{"formula": "monoclinic Pd₄GeSi₃", "sg": "Pm, No. 6", "case": "(010) plane strained biaxially by -3%, remaining dimensions unchanged", "xc": "GGA-PBE", "N(E) within ~0.2 eV of E_F [states/eV per atom]": 0.232, "energy relative to the unstrained structure [meV per atom]": 29.55, "mean biaxial stress (tension positive) [GPa]": -11.05}